Calculated properties

Crystal & System & Functional & Remark & As 3d core-electron binding energy shift (ΔCEBE) relative to the pristine lattice [eV] \\
\hline
GaAs & gallium–arsenic divacancy (V_Ga–V_As), charge 0, atom: As with 3 Ga at 2.41 to 2.44 Å, 2.2 Å from the defect & HSE06 ΔSCF on r2SCAN geometries & such values missed their lab check; one k-point can split like atoms by about 0.3 eV & -0.77 \\